DFT results

Within DFT (r2SCAN), Ti8MnSi2 in Immm is found to have a total magnetic moment per atom of 0.00 μ_B/atom.

Within DFT (r2SCAN), CuCoSc3 in Fmmm is found to have a total magnetic moment per atom of 0.00 μ_B/atom.

Within DFT (r2SCAN), CaRuO3 (calcium ruthenium trioxide) in P6_322 is found to have a total magnetic moment per atom of 0.00 μ_B/atom.

Within DFT (r2SCAN), BiRuO4 in Pc is found to have a total magnetic moment per atom of 0.00 μ_B/atom.